Crystal & Space group & System & Functional & CBM effective mass [m₀] \\
\hline
monoclinic Ga$_3$Al$_3$Sb$_2$PAs$_3$ & Cm, no. 8 & uniaxial [100] strain of +1.5% & r2SCAN & 0.24 \\